Task: estimate the hybrid DFT (HSE06) result for a Fe-for-Ga substitution next to a Li-for-Ga substitution (FeGa–LiGa) in wurtzite gallium mononitride [#186] (charge -2, spin 5/2, about Cs symmetry, nucleus: Ga with 4 N at 1.93 to 1.96 Å, 3.21 Å from the atom with the most spin, mean of 2 alike) (remark: the isotropic part lacks core polarization).
Answer: isotropic hyperfine parameter a(⁶⁹Ga) 7.39 MHz and anisotropic part (A∥ − a_iso)/2 of the ⁶⁹Ga hyperfine interaction 0.84 MHz